Crystal & Space group & Functional & Result \\
\hline
MnS2 & R-3m & HSE06 & calculated least direct gap 1.13 eV \\
LaCu7O12 & #204 & HSE06 & volume 10 Å³/atom \\
BeW2CN2 & #160 & r2SCAN & volume 9 Å³/atom \\
Zn5Fe5GaGeS16 & #1 & r2SCAN & shear modulus 23 GPa; Young's modulus 57 GPa \\